Relaxed structures from a DFT study of the reaction AlCl3(g) → AlCl2* + Cl* (dissociative adsorption; AlCl2 goes to the N atom and Cl to the Al atom) at two bonded surface atoms (bare Al and bare N) on clean AlN(11-20)

They can include metastable forms, forms that only their symmetry keeps from distorting, and reference structures, such as a clean host or a free molecule. Many lattices were held, and may come from another functional. Learned potentials proposed many of the starting structures, and made any amorphous part.

A slab (41 Al, 3 Cl, 16 H and 40 N atoms), relaxed in r2SCAN+rVV10 with the first 32 atoms held:
100
Lattice="10.7519 0 0 0 9.9456 0 0 0 22.5" pbc="T T F"
H 3.729 1.994 6
H 9.105 1.994 6
H 1.647 4.48 6
H 7.022 4.48 6
H 3.729 6.966 6
H 9.105 6.966 6
H 1.647 9.453 6
H 7.022 9.453 6
H 1.376 2.213 6.469
H 6.752 2.213 6.469
H 4 4.699 6.469
H 9.376 4.699 6.469
H 1.376 7.186 6.469
H 6.752 7.186 6.469
H 4 9.672 6.469
H 9.376 9.672 6.469
Al 0.896 0 7.3
Al 6.272 0 7.3
N 0.896 1.898 7.3
N 6.272 1.898 7.3
Al 4.48 2.486 7.3
Al 9.856 2.486 7.3
N 4.48 4.385 7.3
N 9.856 4.385 7.3
Al 0.896 4.973 7.3
Al 6.272 4.973 7.3
N 0.896 6.871 7.3
N 6.272 6.871 7.3
Al 4.48 7.459 7.3
Al 9.856 7.459 7.3
N 4.48 9.357 7.3
N 9.856 9.357 7.3
Al 3.562 0.021 8.844
Al 8.935 0.024 8.84
Al 1.819 2.513 8.842
Al 7.191 2.51 8.842
Al 3.56 5 8.847
Al 8.935 4.994 8.84
Al 7.19 7.483 8.845
N 3.597 1.911 8.86
N 8.973 1.91 8.858
N 1.776 4.403 8.868
N 7.154 4.398 8.858
N 3.601 6.887 8.876
N 8.977 6.883 8.863
Al 1.82 7.478 8.853
N 1.778 9.365 8.865
N 7.156 9.369 8.858
Al 0.89 0.016 10.394
Al 6.259 0.014 10.388
N 0.915 1.914 10.389
N 6.281 1.914 10.383
Al 4.489 2.507 10.392
Al 9.87 2.501 10.384
N 4.462 4.407 10.391
N 9.846 4.399 10.379
Al 0.886 4.982 10.41
Al 6.257 4.992 10.388
N 0.912 6.887 10.427
N 6.288 6.889 10.39
Al 4.493 7.475 10.427
Al 9.869 7.481 10.388
N 4.464 9.373 10.385
N 9.851 9.374 10.381
N 8.956 1.888 11.934
N 7.167 4.39 11.936
N 7.183 9.354 11.939
Al 3.588 0.005 11.991
N 3.584 1.902 11.955
Al 1.811 2.498 11.982
Al 7.18 2.497 11.976
N 1.792 4.397 11.972
Al 3.583 4.978 12.005
Al 8.942 4.973 11.966
N 3.595 6.878 12.011
N 8.979 6.868 11.952
Al 1.834 7.46 11.986
Al 7.175 7.462 11.992
N 1.791 9.351 11.979
Al 8.949 9.943 11.972
Al 0.728 0.145 13.304
Al 6.136 0.112 13.295
Al 4.657 2.58 13.315
Al 9.966 2.594 13.301
Al 6.129 5.084 13.312
Al 9.976 7.553 13.324
Al 0.772 4.903 13.434
N 4.512 9.359 13.446
N 0.868 1.908 13.463
N 6.302 1.879 13.473
N 4.504 4.346 13.469
N 9.816 4.363 13.451
N 6.291 6.851 13.477
Al 4.623 7.561 13.461
N 9.874 9.317 13.459
N 0.911 6.808 13.569
Al 1.563 6.801 15.288
Cl 1.564 4.599 15.583
Cl 3.679 7.201 15.602
Cl 0.385 7.868 16.657

A slab (41 Al, 3 Cl, 16 H and 40 N atoms), relaxed in r2SCAN+rVV10 with the first 32 atoms held:
100
Lattice="10.7519 0 0 0 9.9456 0 0 0 22.5" pbc="T T F"
H 3.729 1.994 6
H 9.105 1.994 6
H 1.647 4.48 6
H 7.022 4.48 6
H 3.729 6.966 6
H 9.105 6.966 6
H 1.647 9.453 6
H 7.022 9.453 6
H 1.376 2.213 6.469
H 6.752 2.213 6.469
H 4 4.699 6.469
H 9.376 4.699 6.469
H 1.376 7.186 6.469
H 6.752 7.186 6.469
H 4 9.672 6.469
H 9.376 9.672 6.469
Al 0.896 0 7.3
Al 6.272 0 7.3
N 0.896 1.898 7.3
N 6.272 1.898 7.3
Al 4.48 2.486 7.3
Al 9.856 2.486 7.3
N 4.48 4.385 7.3
N 9.856 4.385 7.3
Al 0.896 4.973 7.3
Al 6.272 4.973 7.3
N 0.896 6.871 7.3
N 6.272 6.871 7.3
Al 4.48 7.459 7.3
Al 9.856 7.459 7.3
N 4.48 9.357 7.3
N 9.856 9.357 7.3
Al 3.559 0.024 8.849
Al 8.937 0.023 8.842
Al 1.818 2.512 8.847
Al 7.192 2.507 8.839
Al 3.555 4.997 8.845
Al 8.937 4.997 8.839
Al 1.817 7.481 8.847
Al 7.19 7.484 8.84
N 3.601 1.915 8.874
N 8.973 1.91 8.857
N 1.776 4.4 8.873
N 7.153 4.395 8.854
N 3.602 6.885 8.877
N 8.971 6.883 8.857
N 1.78 9.37 8.861
N 7.154 9.37 8.858
Al 0.893 0.017 10.396
Al 6.254 0.015 10.383
N 0.92 1.919 10.394
N 6.277 1.911 10.377
Al 4.486 2.492 10.422
Al 9.874 2.502 10.383
N 4.46 4.399 10.412
N 9.841 4.399 10.38
Al 0.88 4.989 10.419
Al 6.254 4.997 10.367
N 0.916 6.887 10.391
N 6.274 6.888 10.377
Al 4.484 7.483 10.426
Al 9.872 7.474 10.385
N 4.458 9.381 10.403
N 9.851 9.373 10.381
N 8.959 1.894 11.926
N 7.149 4.369 11.917
Al 3.532 4.999 11.945
N 8.944 6.869 11.929
N 7.17 9.356 11.932
Al 3.575 0 12.016
Al 8.946 0.003 11.971
N 3.594 1.912 12.014
Al 1.796 2.488 12.01
Al 7.185 2.476 11.959
N 1.777 4.391 12.004
Al 8.942 4.976 11.97
N 3.592 6.879 12.016
Al 1.793 7.461 12.006
Al 7.172 7.467 11.967
N 1.794 9.359 11.964
Al 0.714 0.09 13.314
Al 6.149 0.102 13.3
Al 9.987 2.59 13.299
Al 6.161 5.088 13.258
Al 9.987 7.564 13.292
Al 0.715 5.065 13.435
N 6.276 6.837 13.448
N 0.864 1.855 13.469
N 6.319 1.875 13.458
Al 4.633 2.464 13.457
N 4.466 4.351 13.509
N 9.804 4.354 13.457
N 0.858 6.857 13.459
Al 4.613 7.561 13.463
N 9.823 9.331 13.471
N 4.509 9.356 13.499
Al 3.655 4.594 15.121
Cl 1.531 4.416 15.535
Cl 4.012 6.653 15.733
Cl 4.253 2.64 15.934

A slab (41 Al, 3 Cl, 16 H and 40 N atoms), relaxed in r2SCAN+rVV10 with the first 32 atoms held:
100
Lattice="10.7519 0 0 0 9.9456 0 0 0 22.5" pbc="T T F"
H 3.729 1.994 6
H 9.105 1.994 6
H 1.647 4.48 6
H 7.022 4.48 6
H 3.729 6.966 6
H 9.105 6.966 6
H 1.647 9.453 6
H 7.022 9.453 6
H 1.376 2.213 6.469
H 6.752 2.213 6.469
H 4 4.699 6.469
H 9.376 4.699 6.469
H 1.376 7.186 6.469
H 6.752 7.186 6.469
H 4 9.672 6.469
H 9.376 9.672 6.469
Al 0.896 0 7.3
Al 6.272 0 7.3
N 0.896 1.898 7.3
N 6.272 1.898 7.3
Al 4.48 2.486 7.3
Al 9.856 2.486 7.3
N 4.48 4.385 7.3
N 9.856 4.385 7.3
Al 0.896 4.973 7.3
Al 6.272 4.973 7.3
N 0.896 6.871 7.3
N 6.272 6.871 7.3
Al 4.48 7.459 7.3
Al 9.856 7.459 7.3
N 4.48 9.357 7.3
N 9.856 9.357 7.3
Al 3.557 0.027 8.842
Al 8.937 0.024 8.842
Al 1.816 2.514 8.847
Al 7.192 2.509 8.84
Al 8.938 4.997 8.845
Al 1.814 7.481 8.844
Al 7.193 7.484 8.84
N 3.6 1.918 8.868
N 8.974 1.912 8.858
N 1.775 4.401 8.877
N 7.151 4.398 8.863
Al 3.556 4.993 8.853
N 3.598 6.88 8.865
N 8.972 6.884 8.858
N 1.78 9.371 8.86
N 7.155 9.37 8.858
Al 0.887 0.022 10.392
Al 6.258 0.017 10.384
N 0.914 1.922 10.391
N 6.282 1.914 10.379
Al 4.49 2.497 10.41
Al 9.871 2.507 10.388
N 4.464 4.402 10.427
N 9.839 4.404 10.39
Al 0.883 4.99 10.428
Al 6.259 4.996 10.388
N 0.912 6.888 10.386
N 6.277 6.89 10.381
Al 4.486 7.477 10.394
Al 9.869 7.475 10.388
N 4.461 9.376 10.389
N 9.847 9.375 10.384
N 8.961 1.906 11.937
N 8.945 6.87 11.939
N 7.172 9.35 11.935
Al 3.565 0.015 11.982
Al 8.947 0.013 11.976
N 3.584 1.913 11.972
Al 1.792 2.494 12.004
Al 7.186 2.489 11.966
N 1.781 4.395 12.012
N 7.149 4.385 11.953
Al 3.542 4.977 11.986
Al 8.953 4.978 11.992
N 3.585 6.867 11.979
Al 1.787 7.467 11.992
Al 7.178 7.46 11.973
N 1.792 9.364 11.955
Al 0.718 0.097 13.314
Al 6.161 0.111 13.301
Al 9.999 2.601 13.312
Al 6.152 5.069 13.325
Al 4.648 7.608 13.303
Al 9.992 7.574 13.295
N 6.312 1.88 13.45
Al 4.603 2.419 13.433
N 0.865 6.876 13.448
N 0.872 1.862 13.468
N 9.835 4.367 13.476
Al 0.752 5.079 13.461
N 6.254 6.834 13.46
N 9.826 9.34 13.474
N 4.508 9.37 13.463
N 4.466 4.325 13.57
Al 3.808 4.314 15.289
Cl 3.81 2.11 15.579
Cl 1.689 4.707 15.599
Cl 4.989 5.371 16.664

A slab (41 Al, 3 Cl, 16 H and 40 N atoms), relaxed in r2SCAN+rVV10 with the first 32 atoms held:
100
Lattice="10.7519 0 0 0 9.9456 0 0 0 22.5" pbc="T T F"
H 3.729 1.994 6
H 9.105 1.994 6
H 1.647 4.48 6
H 7.022 4.48 6
H 3.729 6.966 6
H 9.105 6.966 6
H 1.647 9.453 6
H 7.022 9.453 6
H 1.376 2.213 6.469
H 6.752 2.213 6.469
H 4 4.699 6.469
H 9.376 4.699 6.469
H 1.376 7.186 6.469
H 6.752 7.186 6.469
H 4 9.672 6.469
H 9.376 9.672 6.469
Al 0.896 0 7.3
Al 6.272 0 7.3
N 0.896 1.898 7.3
N 6.272 1.898 7.3
Al 4.48 2.486 7.3
Al 9.856 2.486 7.3
N 4.48 4.385 7.3
N 9.856 4.385 7.3
Al 0.896 4.973 7.3
Al 6.272 4.973 7.3
N 0.896 6.871 7.3
N 6.272 6.871 7.3
Al 4.48 7.459 7.3
Al 9.856 7.459 7.3
N 4.48 9.357 7.3
N 9.856 9.357 7.3
Al 3.568 0.022 8.839
Al 8.935 0.022 8.841
Al 1.828 2.52 8.82
Al 7.196 2.513 8.841
Al 8.925 5.002 8.848
Al 1.814 7.479 8.842
Al 7.187 7.475 8.847
N 3.605 1.914 8.867
N 8.978 1.913 8.859
N 1.768 4.405 8.892
N 7.142 4.399 8.879
Al 3.561 4.994 8.854
N 3.593 6.878 8.859
N 8.971 6.887 8.862
N 1.785 9.37 8.857
N 7.16 9.364 8.853
Al 0.88 0.016 10.372
N 0.901 1.921 10.355
N 6.32 1.901 10.389
Al 4.53 2.494 10.397
Al 9.862 2.537 10.377
N 4.456 4.39 10.409
N 9.817 4.427 10.408
Al 0.859 5.013 10.434
N 0.897 6.905 10.39
N 6.277 6.869 10.379
Al 4.492 7.457 10.39
Al 9.845 7.479 10.404
N 4.485 9.358 10.367
N 9.849 9.381 10.385
Al 6.285 9.943 10.395
Al 6.257 4.975 10.451
Al 1.849 2.5 11.834
N 3.614 1.878 11.938
N 3.544 6.858 11.944
N 7.214 9.302 11.932
N 1.806 9.421 11.941
Al 3.606 9.938 11.949
Al 8.966 0.04 11.977
N 9.042 1.928 11.959
Al 7.23 2.496 11.995
N 1.768 4.399 12.05
N 7.093 4.376 12.038
Al 3.57 4.966 11.988
Al 8.886 4.995 12.039
N 8.945 6.904 11.989
Al 7.135 7.4 12.007
Al 1.784 7.509 11.974
Al 6.179 0.011 13.297
Al 0.838 0.193 13.336
Al 10.069 2.665 13.319
Al 4.598 7.553 13.297
Al 9.993 7.699 13.306
N 6.393 1.759 13.425
Al 4.74 2.36 13.396
Al 0.68 5.224 13.446
N 6.163 6.757 13.433
N 4.503 9.322 13.426
N 1.097 2.042 13.536
N 4.233 4.146 13.549
N 9.851 4.402 13.465
N 0.862 6.993 13.455
N 9.922 9.489 13.48
Al 6.111 4.945 13.657
Al 2.577 3.304 14.286
Cl 3.657 1.781 15.426
Cl 6.921 4.33 15.537
Cl 1.562 4.69 15.572

A slab (41 Al, 3 Cl, 16 H and 40 N atoms), relaxed in r2SCAN+rVV10 with the first 32 atoms held:
100
Lattice="10.7519 0 0 0 9.9456 0 0 0 22.5" pbc="T T F"
H 3.729 1.994 6
H 9.105 1.994 6
H 1.647 4.48 6
H 7.022 4.48 6
H 3.729 6.966 6
H 9.105 6.966 6
H 1.647 9.453 6
H 7.022 9.453 6
H 1.376 2.213 6.469
H 6.752 2.213 6.469
H 4 4.699 6.469
H 9.376 4.699 6.469
H 1.376 7.186 6.469
H 6.752 7.186 6.469
H 4 9.672 6.469
H 9.376 9.672 6.469
Al 0.896 0 7.3
Al 6.272 0 7.3
N 0.896 1.898 7.3
N 6.272 1.898 7.3
Al 4.48 2.486 7.3
Al 9.856 2.486 7.3
N 4.48 4.385 7.3
N 9.856 4.385 7.3
Al 0.896 4.973 7.3
Al 6.272 4.973 7.3
N 0.896 6.871 7.3
N 6.272 6.871 7.3
Al 4.48 7.459 7.3
Al 9.856 7.459 7.3
N 4.48 9.357 7.3
N 9.856 9.357 7.3
Al 3.561 0.026 8.842
Al 8.936 0.021 8.849
Al 1.814 2.509 8.843
Al 7.195 2.509 8.842
Al 3.558 4.995 8.839
Al 8.938 5.001 8.844
Al 1.814 7.484 8.843
N 3.597 1.912 8.859
N 8.973 1.91 8.86
N 1.779 4.397 8.858
N 7.155 4.402 8.862
N 3.6 6.883 8.861
N 8.975 6.888 8.875
Al 7.196 7.487 8.85
N 1.78 9.37 8.859
N 7.149 9.372 8.875
Al 0.884 0.013 10.391
Al 6.268 0.025 10.424
N 0.904 1.913 10.382
N 6.291 1.923 10.389
Al 4.496 2.502 10.384
Al 9.863 2.501 10.394
N 4.472 4.402 10.381
N 9.838 4.404 10.386
Al 0.88 4.989 10.385
Al 6.262 4.988 10.386
N 0.912 6.886 10.386
N 6.286 6.892 10.425
Al 4.491 7.49 10.381
Al 9.87 7.477 10.424
N 4.474 9.38 10.383
N 9.84 9.373 10.392
N 3.582 1.905 11.941
N 1.791 4.379 11.935
N 3.597 6.862 11.938
N 1.811 9.356 11.94
Al 3.585 0.012 11.98
N 8.956 1.895 11.955
Al 1.801 2.485 11.977
Al 7.179 2.492 11.99
N 7.17 4.408 11.958
Al 3.554 4.971 11.962
Al 8.965 4.981 11.994
N 8.968 6.878 12
Al 1.795 7.464 11.987
Al 7.218 7.495 11.967
N 7.158 9.371 12.007
Al 8.959 9.94 12.008
Al 0.758 0.093 13.303
Al 4.61 2.607 13.3
Al 10.029 2.568 13.31
Al 6.099 5.002 13.311
Al 0.754 5.072 13.307
Al 4.57 7.577 13.299
Al 6.16 0.134 13.462
N 0.919 1.863 13.471
N 6.247 1.933 13.467
N 9.88 4.332 13.452
N 4.445 4.384 13.467
N 0.922 6.837 13.469
Al 9.998 7.533 13.466
N 4.498 9.332 13.455
N 9.888 9.329 13.465
N 6.282 6.84 13.572
Al 6.926 7.277 15.245
Cl 9.026 6.728 15.474
Cl 7.015 9.448 15.538
Cl 5.782 6.307 16.717

A slab (41 Al, 3 Cl, 16 H and 40 N atoms), relaxed in r2SCAN+rVV10 with the first 32 atoms held:
100
Lattice="10.7519 0 0 0 9.9456 0 0 0 22.5" pbc="T T F"
H 3.729 1.994 6
H 9.105 1.994 6
H 1.647 4.48 6
H 7.022 4.48 6
H 3.729 6.966 6
H 9.105 6.966 6
H 1.647 9.453 6
H 7.022 9.453 6
H 1.376 2.213 6.469
H 6.752 2.213 6.469
H 4 4.699 6.469
H 9.376 4.699 6.469
H 1.376 7.186 6.469
H 6.752 7.186 6.469
H 4 9.672 6.469
H 9.376 9.672 6.469
Al 0.896 0 7.3
Al 6.272 0 7.3
N 0.896 1.898 7.3
N 6.272 1.898 7.3
Al 4.48 2.486 7.3
Al 9.856 2.486 7.3
N 4.48 4.385 7.3
N 9.856 4.385 7.3
Al 0.896 4.973 7.3
Al 6.272 4.973 7.3
N 0.896 6.871 7.3
N 6.272 6.871 7.3
Al 4.48 7.459 7.3
Al 9.856 7.459 7.3
N 4.48 9.357 7.3
N 9.856 9.357 7.3
Al 3.56 0.023 8.847
Al 8.934 0.023 8.842
Al 1.818 2.51 8.844
Al 7.189 2.511 8.844
Al 3.565 4.998 8.847
Al 8.935 4.997 8.841
Al 1.818 7.483 8.846
Al 7.189 7.483 8.842
N 3.599 1.913 8.867
N 8.972 1.912 8.859
N 1.784 4.398 8.864
N 7.153 4.398 8.864
N 3.6 6.885 8.872
N 8.972 6.884 8.859
N 1.778 9.371 8.862
N 7.152 9.371 8.86
Al 0.884 0.018 10.392
Al 6.255 0.019 10.387
N 0.91 1.919 10.39
N 6.279 1.916 10.385
Al 4.488 2.498 10.407
Al 9.866 2.502 10.389
N 4.469 4.4 10.404
N 9.851 4.402 10.383
Al 0.891 4.992 10.392
Al 6.264 4.994 10.399
N 0.91 6.889 10.392
N 6.279 6.888 10.378
Al 4.488 7.48 10.417
Al 9.865 7.478 10.389
N 4.459 9.379 10.398
N 9.843 9.376 10.387
N 8.954 1.899 11.946
N 7.18 4.373 11.946
N 8.945 6.873 11.942
N 7.165 9.363 11.94
Al 8.939 0.006 11.982
N 3.574 1.905 11.974
Al 1.794 2.488 11.995
Al 7.17 2.477 11.986
N 1.801 4.39 11.975
Al 3.577 4.999 11.963
Al 8.951 4.977 11.967
N 3.581 6.878 11.99
Al 1.798 7.466 11.998
Al 7.158 7.474 11.974
N 1.783 9.361 11.961
Al 3.567 9.942 12.002
Al 0.72 0.105 13.313
Al 6.118 0.085 13.309
Al 9.995 2.589 13.309
Al 0.704 5.089 13.3
Al 9.985 7.57 13.305
Al 4.589 2.478 13.404
N 4.548 4.354 13.447
Al 6.29 5.079 13.386
N 6.256 6.863 13.442
Al 4.594 7.554 13.426
N 0.876 1.873 13.475
N 6.268 1.857 13.466
N 9.833 4.358 13.472
N 0.864 6.851 13.47
N 4.471 9.346 13.495
N 9.836 9.337 13.478
Al 4.373 4.601 15.228
Cl 3.536 6.538 15.638
Cl 3.539 2.661 15.736
Cl 6.51 4.584 15.762
